Computed values

compound  space group  case  functional  remark  result
AuSb2F12  P-1  (101)-oriented surface, terminated by 2 F over F  r2SCAN+rVV10  -  surface relaxation Δz of the outer F atoms (relative to the slab center, outward positive) 0.03 Å
Sr3Sc4O9  R3  O vacancy, site 9b at 0.01 0.57 0.03, in the growth that favours it most  r2SCAN with HSE06 band edges  The perfect crystal gains by a distortion that a defect or a carrier set off in another calculation, so it is probably unstable at 0 K, and these numbers are for the undistorted form  formation energy (charge +2, Fermi level at VBM) -7.12 eV; formation energy (charge +1, Fermi level at VBM) -3.52 eV; formation energy (charge 0, Fermi level at VBM) 0.54 eV; formation energy (charge -1, Fermi level at VBM) 5.12 eV
TaZn2N3  Cmc2_1  Ta(Zn)  DD-RSH-CAM  -  transition level ε(0/1-) measured from the VBM 3.78 eV; transition level ε(0/1-) measured down from the CBM 0.26 eV
Rh3Y2Ge  R-3m  (01-12)-oriented surface, terminated by RhGe over Y and, on the other side, terminated by Y over 2 Rh  r²SCAN  -  average surface energy of the two slab faces 1.56 J m-2; azimuthally averaged mean surface stress (tensile > 0) 2.4 N/m